Computed values

Within ωB97M-V//ωB97X-D3(BJ), the gas-phase reaction TaBr5 + H2O2 → Ta(OOH)Br4 + HBr is found to have an Eckart transmission coefficient for the highest-energy transition state at 100 °C of 1.2, an Eckart transmission coefficient for the highest-energy transition state at 200 °C of 1.1, an Eckart transmission coefficient for the highest-energy transition state at 300 °C of 1.1 and an Eckart transmission coefficient for the highest-energy transition state at 400 °C of 1.1.
Within r²SCAN, an In atom (bonded to 6 O; 3.67 Å from the defect) (the higher in coupling of 2 such) at an O vacancy (charge 0; the missing O was bonded to 2 In and 1 Ga; nearest metals In at 1.6 Å, Ga at 1.7 Å, In at 2.6 Å, In at 3.3 Å and In at 3.6 Å) in amorphous InGaO_x (In/Ga = 2/1) (remark: such values missed their lab check, which had only other elements; a learned potential made the glass) is found to have a ¹¹⁵In nuclear quadrupole coupling constant (C_Q) of 423 MHz and an asymmetry parameter η of the electric field gradient tensor of 0.66.